First-principles data

Within PET-OMAD-S (machine-learned potential), In4SbAsP2 [P-42m] is found to have a bulk modulus B_0 of 54 GPa. Within DFT (PBE), Si4Ge3C [No. 215] is found to have a bulk modulus B_0 of 92 GPa. Within DFT (PBEsol), RbCsS3 [No. 36] is found to have a bulk modulus B_0 of 15 GPa. Within DFT (PBEsol), ordered NbAs0.5P0.5 [No. 44] is found to have a bulk modulus B_0 of 190 GPa. TiCrC2 [R-3m] was studied in PET-OMat-S (machine-learned potential), where its bulk modulus B_0 equals 232 GPa. Within DFT (PBEsol), TeSe [No. 123] is found to have a bulk modulus B_0 of 50 GPa. Within MACE-MPA-0 (machine-learned potential), MoWGe2Si2 [No. 38] is found to have a bulk modulus B_0 of 206 GPa. Within PET-OMAD-S (machine-learned potential), ordered Si0.5Sn0.125Ge0.375 [No. 221] is found to have a bulk modulus B_0 of 83 GPa. ZnIn2Se4 (zinc indium selenide) [No. 82] was studied in r2SCAN meta-GGA, where its bulk modulus B_0 equals 35 GPa. Sn3HfSe2S6 [No. 12] was studied in PBE+D3(BJ), where its bulk modulus B_0 equals 35 GPa. Rh3Pt5 [No. 139] was studied in DFT (PBEsol), where its bulk modulus B_0 equals 291 GPa. Ga2Al2SbAs3 [No. 35] was studied in DFT-LDA, where its bulk modulus B_0 equals 68 GPa. Within DFT (PBEsol), TiHf2C3 [No. 164] is found to have a bulk modulus B_0 of 255 GPa. Within SevenNet-l3i5+D3(BJ) (machine-learned potential), MgCdCl4 [C2/m] is found to have a bulk modulus B_0 of 21 GPa. galena (PbS) [Fm-3m] was studied in MACE-MPA-0 (machine-learned potential), where its bulk modulus B_0 equals 50 GPa. Measurements on it find a bulk modulus of 58.6 GPa (galena, single crystal, 298 K, adiabatic). Ti4FeMnO8 [No. 216] was studied in MACE-MPA-0 (machine-learned potential), where its bulk modulus B_0 equals 151 GPa. Within DFT (PBE), ZnSnO3 (zinc tin trioxide) [No. 12] is found to have a bulk modulus B_0 of 73 GPa. In4B4N4As3P [No. 156] was studied in PET-OMat-S (machine-learned potential), where its bulk modulus B_0 equals 110 GPa. Si6Ge2CSn3 [No. 8] was studied in SevenNet-0 (machine-learned potential) (remark: doubtful: it relaxed to a cell whose proportions differ from the given one's by over 8%), where its bulk modulus B_0 equals 55 GPa. Within MACE-MPA-0 (machine-learned potential), SnHfSi2O8 [No. 1] is found to have a bulk modulus B_0 of 33 GPa. Within PET-OMat-S+D3(BJ) (machine-learned potential), GaAl3Cd2Se8 [No. 5] is found to have a bulk modulus B_0 of 38 GPa. In2AuCu [No. 65] was studied in SevenNet-0 (machine-learned potential), where its bulk modulus B_0 equals 72 GPa. ordered RuP0.5As0.5 [No. 31] was studied in DFT (PBEsol), where its bulk modulus B_0 equals 218 GPa. ordered Ga0.2Al0.8N [No. 12] was studied in SevenNet-0 (machine-learned potential), where its bulk modulus B_0 equals 263 GPa.